Computed values

AlOF in amorphous form, reaction Al* + 3 F* + 2 SiH4(g) → Al vacancy + AlH2F(g) + 2 SiH3F(g) at a top Al atom (originally bonded to 4 F and 2 O), surface: rebuilt, cell area: 1.39 nm²
functional: r2SCAN+rVV10
remark: this method missed its lab check on which materials etch; one site of one small amorphous model
overall reaction energy per atom removed: 6.74 eV

HfF4 in amorphous form, reaction Hf* + 4 F* + C2H6(g) → Hf vacancy + HfF3(C2H5)(g) + HF(g) at a top Hf atom (originally bonded to 6 F), 1.39 nm^2 surface supercell
functional: rev-vdW-DF2//r2SCAN+rVV10
remark: r2SCAN+rVV10 missed its lab check on which materials etch; one site of one small amorphous model
overall reaction energy per atom removed: 4.50 eV

fluorinated α-Al2O3(0001), θ(F) = 15.3 nm⁻², reaction Al* + 3 F* + CH3COOH(g) → Al vacancy + AlF2(CH3COO)(g) + HF(g) at a top Al atom (originally bonded to 3 O and 3 F), 1.37 nm^2 surface supercell
functional: RPBE//r2SCAN+rVV10
remark: r2SCAN+rVV10 missed its lab check on which materials etch
overall reaction energy per atom removed: 2.14 eV

bulk solid phase of YF3 (Pnma), etch reaction YF3(s) + 2 Hacac(g) → YF(acac)2(g) + 2 HF(g)
functional: ωB97M-V//r2SCAN+rVV10
remark: only r2SCAN+rVV10 has a lab check's verdict
overall reaction energy per atom removed: 3.46 eV

LaCl3(10-10), reaction La* + 3 Cl* + 2 Hacac(g) → La vacancy + LaCl(acac)2(g) + 2 HCl(g) at a top La atom (originally bonded to 8 Cl), 1.96 nm² cell
functional: RPBE//r2SCAN+rVV10
remark: r2SCAN+rVV10 missed its lab check on which materials etch
overall reaction energy per atom removed: 1.68 eV

ZrF4 in amorphous form, reaction Zr* + 4 F* + SiCl4(g) → Zr vacancy + ZrF3Cl(g) + SiFCl3(g) at a top Zr atom (originally bonded to 6 F), 1.39 nm^2 surface supercell
functional: HSE06-D3(BJ)//r2SCAN+rVV10
remark: r2SCAN+rVV10 missed its lab check on which materials etch; one site of one small amorphous model
overall reaction energy per atom removed: 2.44 eV

(100) surface of AgCl, reaction Ag* + Cl* + SMe2(g) → Ag vacancy + AgCl(SMe2)(g) at a top Ag atom (originally bonded to 4 Cl), 1.81 nm^2 surface supercell
functional: ωB97M-V//r2SCAN+rVV10
remark: not checked against measurements; the whole slab distorted, so it may not be the real surface
overall reaction energy per atom removed: 1.85 eV

β-phase ZrF4(100), reaction Zr* + 4 F* + 2 SiH4(g) → Zr vacancy + ZrH2F2(g) + 2 SiH3F(g) at a top Zr atom (originally bonded to 6 F), 1.54 nm^2 surface supercell
functional: rev-vdW-DF2//r2SCAN+rVV10
remark: r2SCAN+rVV10 missed its lab check on which materials etch
overall reaction energy per atom removed: 4.91 eV

bulk solid phase of ScF3 (Pm-3m), etch reaction ScF3(s) + C2H6(g) → ScF2(C2H5)(g) + HF(g)
functional: HSE06-D3(BJ)//r2SCAN+rVV10
remark: only r2SCAN+rVV10 has a lab check's verdict
overall reaction energy per atom removed: 6.19 eV

(001) surface of SnF4, reaction Sn* + 4 F* + Hhfac(g) → Sn vacancy + SnF3(hfac)(g) + HF(g) at a top Sn atom (originally bonded to 6 F), 1.65 nm^2 surface supercell
functional: rev-vdW-DF2//r2SCAN+rVV10
remark: r2SCAN+rVV10 missed its lab check on which materials etch
overall reaction energy per atom removed: 3.19 eV

bulk Cu2O (Pn-3m), etch reaction 1/2 Cu2O(s) + Htfac(g) → Cu(tfac)(g) + 0.5 H2O(g) (tfac = trifluoroacetylacetonate)
functional: r2SCAN+rVV10
overall reaction energy per atom removed: 1.96 eV

clean bixbyite In2O3(111), reaction In* + 3 CF3COOH(g) → In vacancy holding 3 H + In(CF3COO)3(g) at a top In atom (originally bonded to 5 O), 1.78 nm^2 surface supercell
functional: RPBE//r2SCAN+rVV10
remark: r2SCAN+rVV10 missed its lab check on which materials etch
overall reaction energy per atom removed: -0.59 eV

fluorinated monoclinic HfO2(-111), with 18.3 F per nm², reaction Hf* + 4 F* + 3 CH3COOH(g) → Hf vacancy + HfF(CH3COO)3(g) + 3 HF(g) at a top Hf atom (originally bonded to already come out onto the surface, 6.3 Å from its site, and has 6 F), in a rebuilt form of the surface, 1.31 nm² cell
functional: r2SCAN+rVV10
remark: this method missed its lab check on which materials etch; the surface has many rebuilt forms, and lower ones may exist; the surface is metastable, as it has a lower form
overall reaction energy per atom removed: 2.94 eV

fluorinated (-111) surface of monoclinic HfO2 with 18.3 F atoms per nm², reaction Hf* + 4 F* + 2 HCOOH(g) → Hf vacancy + HfF2(HCOO)2(g) + 2 HF(g) at a top Hf atom (originally bonded to already come out onto the surface, 6.3 Å from its site, and has 6 F), surface: rebuilt, cell area: 1.31 nm²
functional: r2SCAN+rVV10
remark: this method missed its lab check on which materials etch; the surface has many rebuilt forms, and lower ones may exist; the surface is metastable, as it has a lower form
overall reaction energy per atom removed: 3.14 eV

bulk solid phase of Ga2O3 (C2/m), etch reaction 1/2 Ga2O3(s) + 3 HCl(g) + CO(g) → GaCl3(CO)(g) + 1.5 H2O(g)
functional: ωB97M-V//r2SCAN+rVV10
remark: only r2SCAN+rVV10 has a lab check's verdict
overall reaction energy per atom removed: -0.26 eV

elemental Cu in bulk form (Fm-3m), etch reaction Cu(s) + Hhfac(g) → Cu(hfac)(g) + 0.5 H2(g)
functional: rev-vdW-DF2//r2SCAN+rVV10
remark: only r2SCAN+rVV10 has a lab check's verdict
overall reaction energy per atom removed: 2.04 eV

bulk BaF2 (Fm-3m), etch reaction BaF2(s) + 2 Hacac(g) → Ba(acac)2(g) + 2 HF(g)
functional: r2SCAN+rVV10
overall reaction energy per atom removed: 3.59 eV

bulk solid phase of AlF3 (R-3c), etch reaction AlF3(s) + TMEDA(g) → AlF3(TMEDA)(g) (TMEDA = tetramethylethylenediamine)
functional: ωB97M-V//r2SCAN+rVV10
remark: only r2SCAN+rVV10 has a lab check's verdict
overall reaction energy per atom removed: 1.01 eV

bulk solid phase of CoCl2 (R-3m), etch reaction CoCl2(s) + CH3OH(g) → CoCl(OCH3)(g) + HCl(g)
functional: ωB97M-V//r2SCAN+rVV10
remark: only r2SCAN+rVV10 has a lab check's verdict
overall reaction energy per atom removed: 3.13 eV

bare (110) surface of rutile SnO2, reaction Sn* + 4 HCOOH(g) → Sn vacancy holding 4 H + Sn(HCOO)4(g) at a top Sn atom (originally bonded to 5 O), 1.29 nm^2 surface supercell
functional: r2SCAN+rVV10
remark: this method missed its lab check on which materials etch; sensitive to the slab's thickness; the last uptake includes an O atom's return to its site
overall reaction energy per atom removed: -2.19 eV

bulk InF3 (R-3c), etch reaction InF3(s) + 3 Hhfac(g) → In(hfac)3(g) + 3 HF(g)
functional: RPBE//r2SCAN+rVV10
remark: only r2SCAN+rVV10 has a lab check's verdict
overall reaction energy per atom removed: 1.07 eV

bulk CuCl2 (C2/m), etch reaction CuCl2(s) + DME(g) → CuCl2(DME)(g) (DME = 1,2-dimethoxyethane)
functional: r2SCAN+rVV10
overall reaction energy per atom removed: 0.83 eV

(111) surface of SrF2, reaction Sr* + 2 F* + Si(CH3)3(OCH3)(g) → Sr vacancy + SrF(OCH3)(g) + SiF(CH3)3(g) at a top Sr atom (originally bonded to 7 F), 1.29 nm^2 surface supercell
functional: HSE06-D3(BJ)//r2SCAN+rVV10
remark: r2SCAN+rVV10 missed its lab check on which materials etch
overall reaction energy per atom removed: 6.82 eV

elemental Rh in bulk form (Fm-3m), etch reaction Rh(s) + 2 HCl(g) + CO(g) → RhCl2(CO)(g) + H2(g)
functional: RPBE//r2SCAN+rVV10
remark: only r2SCAN+rVV10 has a lab check's verdict
overall reaction energy per atom removed: 0.46 eV